PBEsol on rescaled r2SCAN geometries run on moly disilicide (No. 139), bound Cl–vacancy pair, with the vacancy on the Si site,, Cl coordinated by 5 Mo and 9 Si (remark: not checked against measurements) finished: binding energy Eb between the vacancy and the Cl interstitial (zero-point vibrations omitted, positive if binding is favourable) = 6.79 eV, Eb(Cl–vacancy) for interstitial Cl (positive = bound, incl. r²SCAN ZPE) = 6.82 eV
HSE06 hybrid DFT run on 4H-SiC (P63mc), vanadium (V, which isn't a vacancy) on Si's site next to interstitial H, 4H polytype, charge -1, spin 1/2, on the hexagonal site of Si, about Cs symmetry, nucleus: C with 3 Si at 1.84 to 1.87 Å and 1 V at 2.00 Å, 2.0 Å from the atom with the most spin, mean of 2 alike (remark: a mean over unlike nuclei or directions) finished: A(¹³C) principal value (smallest in magnitude) = -14.7 MHz, middle principal component of the carbon-13 HFC tensor (ordered by magnitude) = -18.0 MHz, ¹³C hyperfine tensor eigenvalue with the largest absolute value = -19.1 MHz, core-polarization contribution to the ¹³C isotropic hyperfine coupling constant = 3.43 MHz
GGA-PBEsol run on an α-In2Se3-type monolayer of AlGaS2Se (S-Al-Se-Ga-S from the bottom), the polar form is the one with its fourfold metal below, uniform polarization reversal at fixed lattice (remark: not checked against measurements) finished: polarisation switching barrier measured from the polar form = 1.51 meV per 5-atom cell, reversed-to-polar switching barrier = 401.22 meV per 5-atom cell
PBEsol on HSE06 geometries run on polar orthorhombic hafnium(IV) oxide (No. 29), substitutional Mg impurity at the Hf site (MgHf), charge -1, spin 1/2, about C1 symmetry, nucleus: Hf with 7 O at 2.02 to 2.24 Å, 2.24 Å from the atom with the most spin (remark: this charge is never the stable one; the electron may be partly the host's own; the isotropic part lacks core polarization) finished: isotropic component of the ¹⁷⁷Hf hyperfine tensor = -12.8 MHz, ¹⁷⁷Hf anisotropic hyperfine parameter b (A∥ = a + 2b) = 0.06 MHz
HSE06 hybrid DFT run on hafnium zirconate (No. 7), substitutional Ag impurity at the Hf site (AgHf), polar orthorhombic phase, Hf and Zr in alternate (001) planes, charge +1, spin 1, about C1 symmetry, nucleus: Zr with 7 O at 2.02 to 2.26 Å, 4.37 Å from the atom with the most spin (remark: hardly checked against measurements for such a metal; a lower, rearranged state exists; the isotropic part is numerically unsure by about 3 MHz; the isotropic part lacks core polarization) finished: ⁹¹Zr Fermi contact term A_iso = 6.67 MHz
DD-r2SCAN run on ZB gallium monoarsenide, substitutional Se impurity at the As site (SeAs), lowest formation energy configuration for each q finished: relaxation volume ΔV_rel of the +1 charge state, Fermi energy at the valence band edge = 4.1 Å³, relaxation volume (charge state +1, electron reservoir at the CBM) = 22.3 Å³, ∂E^f/∂ε_biax, (001) plane, tensile ε > 0, q = +1, EF = VBM = -22 meV/%, linear coefficient of E_f(ε) for uniaxial stress in the [110] direction, ε > 0 in tension, charge state +1, εF at the VBM = -11 meV/%
PBEsol ΔSCF on HSE06 geometries run on Si2N2O/Si(001) interface, Si atom (bonded to 2 O at 1.62 to 1.66 Å, 1 N at 1.73 Å and 1 Si at 2.59 Å; 1.3 Å from the defect's centre; 3.3 Å into the amorphous Si2N2O from the interface) at an O vacancy (charge 0; 2.8 Å into the amorphous Si2N2O from the interface) in a stack (remark: atoms' shifts narrowly missed their lab check; one small model of the interface; the frozen core made Si's shifts 12% too large in test molecules) finished: ΔBE (Si 2p, same atom, with defect minus without) = -0.73 eV, initial-state contribution to the Si 2p core-level shift relative to the same atom without the defect = -0.05 eV, final-state term of ΔEB(Si 2p) relative to the same atom in the defect-free model = -0.68 eV
PBEsol (partly with r2SCAN force constants) + T-matrix and Boltzmann transport run on zinc-blende boron monophosphide (No. 216), substitutional H impurity at the P site (HP), BTE-RTA, T = 300 K, off-centre H with q = +2, n_def = 1 × 10^20 cm^-3, phonon–electron scattering omitted (remark: the same calculation in r2SCAN missed its lab check on dopants that give free carriers; from a small supercell, whose images affect the defect strongly) finished: frequency below which phonons carry 50% of the heat = 2.7 THz, phonon mean-free-path threshold below which 50% of heat conduction occurs = 690 nm
r2SCAN+rVV10 run on a CuInP2S6-type monolayer of CuBiP2S6, relaxed from a polar start, dipole pointing up (remark: not checked against measurements) finished: vertical distance between the topmost and bottommost atoms = 3.45 Å, 2D sheet polarization normal to the plane (positive toward the top) = 2.49 pC/m, ΔV (vacuum above minus vacuum below) = 0.281 V
TASK on r2SCAN geometries run on SiGe (F-43m) with Mg on 6.25% of the Si sites (1.5×10²¹ cm⁻³), ordered alloy, periodic array of neutral dopants, at the undoped r2SCAN lattice, no spin-orbit coupling (remark: not checked against measurements) finished: ΔEV on doping (host-core aligned) = 0.425 eV, fraction of spectral weight preserved at the valence band edge = 77 %, Mg character of the VBM = 2.1 %, CBM shift upon doping, with host-core alignment = 0.154 eV, conduction-band-edge spectral weight after doping = 93 %, Mg share of the CB edge = 0.6 %
PBEsol on r2SCAN geometries run on hafnium diboride (No. 191), vacancy-assisted Mn migration, substitutional on the Hf site, paired with V_Hf (remark: not checked against measurements; may not be converged with the cell's size) finished: binding energy of the solute–vacancy pair (positive values mean binding) = -0.05 eV
GGA-PBEsol run on Si(110) covered with hydrogen except at the reacting site, band of the Si-Si stretch of SiH2 bonded to two Si (mixed with the Si-Si stretch of SiH3 bonded to Si; one mode per cell) at the reacting site before the step Si2H5* → SiH* + SiH4(g) (at two bonded surface atoms (Si-Si2H5 and Si-H)), lateral cell size 1.3 nm² finished: mean bond distance of the stretching bonds = 2.352 Å
HSE06 at r2SCAN's lattice run on carbon (No. 227), Ge substitutional adjacent to a native C interstitial (Ge(C)–C(i)), charge -2, Cs symmetry, local vibrational mode: the 2nd highest of 5 found about its light atoms (remark: the defect has a further local mode, which wasn't calculated) finished: ν_harm = 1660 1/cm
r2SCAN meta-GGA run on InP (F-43m), Fe on In's site at the In core of the 30° Shockley partial, Burgers vector 1/6⟨112⟩, line along ⟨110⟩, glide plane (111), core structure: glide set, with its core atoms paired along the line, one defect per 16.7 Å of line (remark: this method missed its lab check in Si; includes the potential of a charged line, which depends on the cell) finished: binding energy to the dislocation (positive = attractive) at a Fermi level 0.56 eV above the VBM = 0.65 eV, binding energy to the dislocation (positive = attractive) at a Fermi level 1.01 eV above the VBM = -0.03 eV
r2SCAN+rVV10 run on a-SiO_x with x = 1.75 (simulation cell: Si40O70), reaction Si-Si + HBr → Si-Br + H-Si of one molecule with one Si-Si bond, products, typical 2.32 Å Si–Si bond, attacked Si bonded to 3 O and 1 Si, the Si that leaves bonded to 2 O and 2 Si at 106°, 106° and 117° to the bond (remark: the glass is a bond-switching model; other bonds change too) finished: distance between the attacked and leaving Si atoms = 3.08 Å, r(Si_attacked–Br_molecule) = 2.32 Å, distance of the transferred hydrogen atom from the molecule's bromine atom = 2.66 Å, d(Si_leaving–H_transferred) = 1.52 Å
r2SCAN meta-GGA run on amorphous In-Zn-O with In:Zn = 1:2, O atom (bonded to 2 In and 2 Zn; 3.48 Å from the defect) at interstitial H (charge -1; as H on metal; nearest metals Zn at 1.7 Å, Zn at 2.0 Å, In at 2.0 Å, In at 2.8 Å and Zn at 3.3 Å) (remark: not checked against measurements; a learned potential made the glass; it may ionize in a larger cell; usually not the lowest form at this charge; without the cell's charged background, about 0.2 eV higher per unit of positive charge; with the core hole its sign may differ) finished: O 1s binding energy shift without final-state effects, relative to the O average in the defect-free film = -0.09 eV, initial-state O 1s core-level shift (CLS) from the same atom's binding energy in the pristine structure = -0.13 eV
PBEsol on rescaled r2SCAN geometries run on an extra He atom in amorphous Ru50Ta50, in one cell, at the highest saddle of the easiest endless path, with nearby atoms Ta 1.97, Ta 2.08, Ta 2.09, Ta 2.52 Å away, without zero-point energy (remark: not checked against measurements; for H in metallic glasses such barriers are mostly above the measured ones; a learned potential made the glass) finished: activation energy of permeation per atom, from He gas = 3.91 eV
harmonic transition-state theory on rev-vdW-DF2 run on BH3* decomposition to BH2* and H* on the (211) face of rhodium carrying 1.7 acetylacetonate groups per square nanometer, 1.78 nm² cell, acac: acetylacetonate (remark: this method missed its lab check on clean surfaces' barriers; any barrier to entering the layer is left out) finished: log10 of the reactive sticking probability at 300 °C, assuming no blocking by the layer = 0.0
r2SCAN-D4//ωB97X-D3(BJ) run on the gas-phase dissociation BMe2(NC4H8) → BMe2 + NC4H8, ligand: pyrrolidino (remark: not checked against measurements) finished: ΔE_diss(0 K) = 4.91 eV
HSE06 hybrid DFT run on wurtzite AlN (P63mc), Zr on Al's site next to Zr on Al's site, charge +1, spin 1/2, about Cs symmetry, nucleus: Zr with 4 N at 2.04 to 2.09 Å, part of the defect and with the most spin, mean of 2 alike finished: ∫(ρ↑ − ρ↓) dV over the atom's Voronoi cell = 0.299 electrons, atomic s spin population ρs (PAW sphere) = 0.021 electrons, p-orbital spin population in the atom's PAW sphere = 0.013 electrons, atomic d spin population ρd (PAW sphere) = 0.143 electrons, f component of the site's PAW-sphere spin magnetisation = 0.002 electrons
r2SCAN+rVV10 with HSE06 band edges run on Al4Sb3As (No. 215), substitutional I impurity at the Sb site (ISb), alloy with ordered site occupancies (remark: a charge may not be stable) finished: 0–0 transition energy for hole capture starting from charge state +1 = 1.15 eV, reorganisation energy λ for hole capture by a centre of charge +1 = 0.55 eV, avg. phonon energy (h⁺ capture at q = +1) = 18 meV, lower-bound Huang-Rhys factor for capture of a hole by the defect with charge +1 = 29.6, classical barrier height Eb for nonradiative h⁺ capture at q = +1 = 0.17 eV, emission linewidth at 300 K for hole capture by the +1 charge state = 0.40 eV
r2SCAN+rVV10 run on α-cristobalite SiO2(101) with 4.9 single silanols per nm², band of the symmetric C-H stretch of CH3 bonded to O (one mode per cell) at the reacting site after the step O-HfCl3* + MeOH → O-HfCl2(OMe)* + HCl (earlier: HfCl4 binds at O-H and loses Cl as HCl), 1.6 nm² cell (remark: the product may have lower forms) finished: mean bond distance of the stretching bonds = 1.094 Å, interatomic force constant along the bond axis, from the Cartesian Hessian = 29.7 eV/Å²
r2SCAN meta-GGA run on wurtzite gallium mononitride (No. 186), substitutional P impurity at the N site adjacent to a native N interstitial (P(N)–N(i)), charge -1, C1 symmetry, local vibrational mode: the 3rd highest of 3 found about its light atoms, shared by the defect's P and N, in a phonon gap finished: fractional contribution to the mode kinetic energy from a Ga neighbour 2.04 Å away from the N of the defect = 0.03, polar angle θ of the displacement relative to c (defect P) = 48 °
r2SCAN+rVV10 run on Zn-Si co-doped wurtzite AlN with 16.7% Zn and 16.7% Si on the cation sites, film orientation (0001), biaxial strain +1%, one Al32Zn8Si8N48 SQS, switching path: uniform, via layered hexagonal (remark: not checked against measurements) finished: energy barrier for polarization reversal = 445.1 meV per formula unit, ΔE between final and initial polarization states, E_final − E_initial, with dopants kept on their original sites = 0.0 meV per formula unit, Psp (half the switching charge along c) = 133.8 μC/cm2
transition-state theory on r2SCAN+rVV10 run on hydroxylated α-Al2O3(0001) (15.3 bridging OH nm⁻²), reaction O-H* + AlH3(NMe3) → O-AlH2(NMe3)* + H2 (first ligand exchange), periodic cell with a 1.37 nm² cross section (remark: this method missed its lab check on barriers; a higher saddle may lie on the way) finished: base-10 log of the elementary-step rate constant, in s⁻¹, from the adsorbed initial state at 100 °C = 4.4, base-10 log of the elementary-step rate constant, in s⁻¹, from the adsorbed initial state at 200 °C = 6.2, base-10 log of the elementary-step rate constant, in s⁻¹, from the adsorbed initial state at 300 °C = 7.3, base-10 log of the elementary-step rate constant, in s⁻¹, from the adsorbed initial state at 400 °C = 8.1
binary-encounter-Bethe (BEB) theory on G0W0 levels//ωB97X-D3(BJ) run on gaseous YCp2, name: bis(cyclopentadienyl)yttrium (remark: not checked against measurements) finished: σ_max (total electron-impact ionization) = 30.3 Å², E(σ_max) for electron-impact ionization = 66 eV
r2SCAN meta-GGA run on amorphous In-Ga-O with In:Ga = 2:1, In atom (bonded to 5 O; to 6 O without the defect; 2.53 Å from the defect) at an O vacancy (charge +2; the missing O was bonded to 2 In and 1 Ga; nearest metals Ga at 1.9 Å, In at 2.5 Å, In at 2.8 Å, In at 3.2 Å and In at 3.6 Å) (remark: such values missed their lab check, which had only other elements; a learned potential made the glass; includes a lasting rearrangement of the glass) finished: ¹¹⁵In NQCC (C_Q) = -298 MHz, quadrupolar asymmetry = 0.83
ωB97M-V//ωB97X-D3(BJ) run on gaseous Pt(MeCp)Me2(NH2), name: amidodimethyl(methylcyclopentadienyl)platinum (remark: not checked against measurements) finished: vertical ionization energy = 7.98 eV, adiabatic ionisation energy = 6.85 eV, adiabatic electron affinity including structural rearrangement of the anion = 0.98 eV, vertical detachment energy (VDE) of the structurally rearranged anion = 2.97 eV
optB88-vdW//rev-vdW-DF2 run on Ru(dmbd)(CO)3* → Ru(CH3C(CH2)C(CH2)CH2)(CO)3* + H* on Ru(10-15) + 5.9 NH/nm², 1.69 nm² cell, dmbd: 2,3-dimethylbutadiene (remark: the same calculation in rev-vdW-DF2 missed its lab check on clean surfaces' barriers; the barrier may be far too high, as the path may not begin at the reactant's lowest pose; the layer rearranges into a higher form than its reference, and a lower one may exist; the search may have missed a lower arrangement of the layer; the clean surface was searched harder than the layer; further bonds break past the saddle) finished: ETS(covered) − ETS(clean), both relative to the gas phase = 1.55 eV
transition-state theory with Eckart tunneling on PBE0-D3(BJ)//ωB97X-D3(BJ) run on gas-phase reaction Rh(CH2CHCH2)3 + CH3SH → Rh(CH2CHCH2)2(CH3S) + CH3CHCH2 (remark: the same calculation in ωB97M-V missed its lab check on rates) finished: log₁₀[k∞(100 °C)/(cm³ molec⁻¹ s⁻¹)] = -16.0, log₁₀[k∞(200 °C)/(cm³ molec⁻¹ s⁻¹)] = -15.8, log₁₀[k∞(300 °C)/(cm³ molec⁻¹ s⁻¹)] = -15.7, log₁₀[k∞(400 °C)/(cm³ molec⁻¹ s⁻¹)] = -15.6
r2SCAN meta-GGA run on alpha-germanium, P substitutional adjacent to a P substitutional (PGe–PGe), total spin moment of 0 μB in the +2 charge state and 1 μB in the +1 charge state (remark: the pair isn't bound at some charges; one charge would lose its carrier to a band; the carrier changes its orbital on the way; from an extrapolated curve; such barriers missed their lab check, and real ones can be far lower) finished: classical barrier for electron capture at charge state +2 (configuration-coordinate diagram) = 0.04 eV, electron capture barrier from Marcus theory (initial charge state +2) = 0.02 eV, classical hole trapping barrier from configuration-coordinate potential energy curves, defect charge +1 before capture = 0.09 eV, Marcus activation energy for hole capture by the defect in charge state +1 = 0.08 eV
r2SCAN+rVV10 run on Al3O3N in the amorphous state, reaction Al-O + HBr → Al-Br + H-O of one molecule with one Al-O bond, local geometry of one site picked for a low-energy final state: 1.93 Å bond from the attacked Al (5 O ligands) to the leaving O (bound to 3 Al, angles to the bond 113° and 124°) (remark: this method missed its lab check on reaction energies; a learned potential made the glass; other bonds change too; the search is unsure in glasses with a metal; the molecule falls apart with no barrier) finished: ΔG_rxn (25 °C, each gas at 1 bar) = 1.44 eV, ΔG_rxn (400 °C, each gas at 1 bar) = 2.07 eV, ΔG_rxn (900 °C, each gas at 1 bar) = 2.88 eV